Calculated properties

[r2SCAN+SOC] Ga2IrTi5 in I4/mmm, no. 139, Ir(Ga)[0] center, periodic cell with 32 atoms: density of electronic states g(E) within roughly 0.4 eV on either side of the Fermi level = 0.826 states/eV per atom
[r2SCAN meta-GGA] SnZnMg in Cmc21, no. 36, In(Zn) center, 1 of 8 replaced: density of electronic states g(E) within roughly 0.4 eV on either side of the Fermi level = 0.263 states/eV per atom
[r2SCAN+SOC] Sc3In5 in Cmmm, neutral In vacancy (site 1 of 3), 32-atom cell: density of electronic states g(E) within roughly 0.4 eV on either side of the Fermi level = 0.599 states/eV per atom
[rMS-RPBEl] Sn2AsTe in R-3m, no. 166, I(Te) center, 1 of 7 replaced: density of electronic states g(E) within roughly 0.4 eV on either side of the Fermi level = 0.454 states/eV per atom
[r2SCAN meta-GGA] Zr8C4N in R-3m, no. 166 (remark: doubtful: the average over energy may be far from the value at the Fermi level itself, and can even change the other way): density of electronic states g(E) within roughly 0.4 eV on either side of the Fermi level = 0.362 states/eV per atom
[r2SCAN meta-GGA] Ga6Zr10N in P-31m, no. 162: density of electronic states g(E) within roughly 0.4 eV on either side of the Fermi level = 0.751 states/eV per atom
[OFR2] Hf2Ge in I4/mcm, no. 140: density of electronic states g(E) within roughly 0.4 eV on either side of the Fermi level = 0.431 states/eV per atom
[HSE06 hybrid DFT] Nb2ScMgN4 in P2/m, no. 10: density of electronic states g(E) within roughly 0.4 eV on either side of the Fermi level = 0.286 states/eV per atom
[HSE06+D3(BJ)] Zr2Ti2Se5Te3 in P1: density of electronic states g(E) within roughly 0.4 eV on either side of the Fermi level = 0.199 states/eV per atom
[DFT (PBEsol)] MnFe2Pt2Ni5 in C2/m: density of electronic states g(E) within roughly 0.4 eV on either side of the Fermi level = 0.987 states/eV per atom, spin polarization near the Fermi level = -27.74 %, largest local spin magnetic moment μ_spin = 3.222 μB
[DFT (PBEsol)] Fe3LaGe2 in P63/mmc, no. 194, Ga(Ge) center, 1 of 12 replaced: density of electronic states g(E) within roughly 0.4 eV on either side of the Fermi level = 0.850 states/eV per atom, spin polarization near the Fermi level = -24.40 %, cell spin magnetic moment = 28.14 μB, largest local spin magnetic moment μ_spin = 2.472 μB
[vdW-DF-cx] Mo3NbS2Se6 in P3m1, no. 156, Vac(S)[0] center (site 1 of 2), periodic cell with 36 atoms: density of electronic states g(E) within roughly 0.4 eV on either side of the Fermi level = 0.302 states/eV per atom
[DFT (PBEsol)] cobalt monoaluminide in P213, no. 198: density of electronic states g(E) within roughly 0.4 eV on either side of the Fermi level = 0.944 states/eV per atom
[vdW-DF2] rock salt scandium monosulphide, Zn(Sc) center, with 12.5% zinc: density of electronic states g(E) within roughly 0.4 eV on either side of the Fermi level = 0.697 states/eV per atom
[DFT (PBEsol)] Zr5C3Sn2 in C2/m, no. 12, N(C) center (site 2 of 2), 1 of 9 replaced: density of electronic states g(E) within roughly 0.4 eV on either side of the Fermi level = 0.334 states/eV per atom
[r2SCAN meta-GGA] Nb2WAlC2 in P63mc, neutral Al-on-W antisite, 48-atom cell: density of electronic states g(E) within roughly 0.4 eV on either side of the Fermi level = 0.342 states/eV per atom